Calculated properties

1. WTa (010) surface [P2/m], 6.8 Å slab: rev-vdW-DF2 near-Fermi-level density of states (DOS, window half-width ≈ 0.2 eV) 0.939 states/eV per atom
2. TiTaO4 (010) surface [Cmmm], 13.6 Å slab: PBE near-Fermi-level density of states (DOS, window half-width ≈ 0.2 eV) 0.415 states/eV per atom, DOS spin polarization near E_F 69.86 %, maximum site-projected spin moment 0.561 Bohr magnetons
3. ZrN, film, in (10-10) orientation,, thickness ≈ 8 Å: LDA near-Fermi-level density of states (DOS, window half-width ≈ 0.2 eV) 0.391 states/eV per atom
4. MoSnS4 [Cm]: PBE+D3(BJ) near-Fermi-level density of states (DOS, window half-width ≈ 0.2 eV) 0.332 states/eV per atom
5. Ga3Ti, film, in (100) orientation,, thickness ≈ 8 Å: PBE near-Fermi-level density of states (DOS, window half-width ≈ 0.2 eV) 0.725 states/eV per atom
6. PdPt5Ge3 [Amm2], (010) surface, 5.8 Å film: PBEsol near-Fermi-level density of states (DOS, window half-width ≈ 0.2 eV) 0.530 states/eV per atom
7. SiWN2 [P3m1], (11-20) surface, 7.2 Å film: PBE near-Fermi-level density of states (DOS, window half-width ≈ 0.2 eV) 0.194 states/eV per atom
8. PtTiSi2 (100) surface [Pmn2_1], 8.1 Å slab: PBEsol near-Fermi-level density of states (DOS, window half-width ≈ 0.2 eV) 0.503 states/eV per atom
9. fluorite-type CuAl2: LDA near-Fermi-level density of states (DOS, window half-width ≈ 0.2 eV) 0.282 states/eV per atom, mean Fermi speed 11.41 10⁵ m/s
10. In3Cu5O4 [P2], (100) surface, 9.0 Å film: r2SCAN near-Fermi-level density of states (DOS, window half-width ≈ 0.2 eV) 0.061 states/eV per atom
11. Ni2GeSi [Pmc21], (010) surface, 5.6 Å film: PBE near-Fermi-level density of states (DOS, window half-width ≈ 0.2 eV) 0.645 states/eV per atom
12. PtIrGeSi (100) surface [Pmn2_1], 5.4 Å slab: optB88-vdW near-Fermi-level density of states (DOS, window half-width ≈ 0.2 eV) 0.419 states/eV per atom
13. Al4Ba (100) surface [I4/mmm], 6.8 Å slab: PBEsol near-Fermi-level density of states (DOS, window half-width ≈ 0.2 eV) 0.634 states/eV per atom
14. CuNiCoMo (100) surface [I-4m2], 3.6 Å slab: AM05 (remark: doubtful) near-Fermi-level density of states (DOS, window half-width ≈ 0.2 eV) 0.724 states/eV per atom
15. ordered PtSe1.75Te0.25 [Cm], freestanding sheet, 2-layer: PBE+D3(BJ) near-Fermi-level density of states (DOS, window half-width ≈ 0.2 eV) 0.225 states/eV per atom
16. NiSi (001) surface [Pmmn], 14.0 Å slab: rVV10 near-Fermi-level density of states (DOS, window half-width ≈ 0.2 eV) 0.396 states/eV per atom